First-principles data

formula; symmetry; method; energy of formation [eV/atom]
orthorhombic In5Pt3Sr2; Cmc21, No. 36; r²SCAN; -0.75
MgMn5O7F; R3m; r2SCAN+U; -2.26
tetragonal MnMoO6Sr2; I4/m, No. 87; r2SCAN+U; -2.65
tetragonal PdTi7; I4/mmm, No. 139; r²SCAN; -0.12
Ag5Au2Al; Pbam; r²SCAN; -0.10
Cs3NaNp2Te6; C2/m; r2SCAN+rVV10; -1.26
monoclinic AsAuOSe; P21, No. 4; r²SCAN; -0.51
LaMgGeF; P4/nmm; r²SCAN; -1.97
La2MgPd3Ge4; P-4m2; r²SCAN; -0.84
tetragonal CdCl4Fe; I-4, No. 82; r2SCAN+U+rVV10; -1.18
orthorhombic AlDy2; Pnma, No. 62; r²SCAN; -0.35
tetragonal Ca3N2Sn2; I4/mmm, No. 139; r²SCAN; -0.81
CaPtSi2; Cmcm; r²SCAN; -0.84
tetragonal F6Fr2PdRb; I4/mmm, No. 139; r²SCAN; -2.45
SrCa7Mn6Fe2O24; Amm2; r2SCAN+U; -2.44
Ac4B4Br5; C2/m; r2SCAN+rVV10; -1.50
C13H10N2O3; P-1; r2SCAN+rVV10; -0.11
triclinic NH4Mg(HSO4)(SO4)·2H2O; P-1, No. 2; r2SCAN+rVV10; -1.36
triclinic C26H20FeN10O4S2; P-1, No. 2; r2SCAN+rVV10; -0.09
tetragonal AgGaMg2; P4/mmm, No. 123; r²SCAN; -0.16
hexagonal Nb6ScSn6; P6/mmm, No. 191; r²SCAN; -0.30
orthorhombic NiRu5; Amm2, No. 38; r²SCAN; 0.06
orthorhombic CuTa2O6 (copper(II) tantalate); Imm2, No. 44; r2SCAN+U; -2.61
tetragonal InMg4; I4/m, No. 87; r²SCAN; -0.07